Ti3CN (P3112) / r2SCAN meta-GGA / mean surface energy of the equilibrium shape 1.98 J/m² / share of the equilibrium shape on its main form of face 93 % / flatness of the equilibrium shape 1 / elongation of the equilibrium shape 1.01 / sphericity of the equilibrium shape 0.83 / formation energy of a 5 nm particle -1.075 eV per atom
Ca3PtO6 (R-3), neutral missing oxygen atom (V_O) / r2SCAN meta-GGA / change of the net moment by a vacancy -2 μB
ZrNbTe8 (P4/mcc), (210) surface / r2SCAN+rVV10 (remark: perhaps lowered by a distortion) / surface energy 0.40 J/m2
Ta2Fe3GaAs(0001) surface (R3m), non-spin-polarized / r2SCAN meta-GGA (remark: may be polar) / surface energy 1.84 J/m2